glassy Y2Si2O7, reaction Y-O + H2O → Y-OH + H-O of one molecule with one Y-O bond, at one 2.31 Å bond picked as typical, with the attacked Y bonded to 7 O, and the leaving O to 1 Si and 2 Y at angles of 87° and 127° to the bond, with the molecule beside it, before it reacts / r²SCAN+rVV10 (remark: a learned potential made the glass; other bonds change too) / distance from the attacked Y to the leaving O: 2.28 Å / distance from the attacked Y to the molecule's O: 3.49 Å / distance from the molecule's O to the transferred H: 1.04 Å / distance from the leaving O to the transferred H: 2.75 Å